{"formula": "Al6P3As2Sb", "sg": "Pmm2", "xc": "r²SCAN", "electron band mass [m_0]": 0.31}
{"formula": "KNa2TlBr3Cl", "sg": "Pm", "xc": "HSE03", "electron band mass [m_0]": 0.72}